* Li₄C₃ in C2/m, (20-1) surface: r²SCAN surface energy σ 0.72 J/m^2
* ordered Sn₀.₈Ge₀.₂ in Imma, (017) surface: r²SCAN surface energy σ 0.72 J/m^2
* K₂GeH₆ in Fm-3m, (111) surface: r²SCAN surface energy σ 0.16 J/m^2
* GeSeS₂ in P2₁2₁2₁, (110) surface: r²SCAN surface energy σ 0.28 J/m^2
* Ti₂W₁₀Re₃Mn in R-3m, (11-20) surface: r²SCAN surface energy σ 3.26 J/m^2
* Mn4Pd in I4/m, (231) surface: r²SCAN surface energy σ 1.80 J/m^2
* Co3Si5 in I4/m, (321) surface: r²SCAN surface energy σ 1.90 J/m^2
* GaSe in Pbca, (001) surface: r²SCAN+rVV10 surface energy σ 0.53 J/m^2
* Hf₃PtC₂ in P6₃/mmc, (20-21) surface: r²SCAN surface energy σ 2.07 J/m^2
* LaGaAl in P3m1, (0001) surface: r²SCAN surface energy σ 1.27 J/m^2
* Cu3PSe4 in Pmn21, (010) surface: r²SCAN surface energy σ 0.23 J/m^2
* Sr₃Ca₅Mn₈O₂₄ in Pm, (001) surface: r²SCAN surface energy σ 1.35 J/m^2
* BaPb2MgCd4O8 in I4/mmm, (111) surface: r²SCAN surface energy σ 0.31 J/m^2
* Fe₂Pd₃CuAl₆ in P-3m1, (01-14) surface: r²SCAN surface energy σ 1.47 J/m^2
* Mo₃Mn in P4/nmm, (103) surface: r²SCAN surface energy σ 2.85 J/m^2
* LiZn₂ScS₄ in P3m1, (10-12) surface: r²SCAN+rVV10 surface energy σ 0.79 J/m^2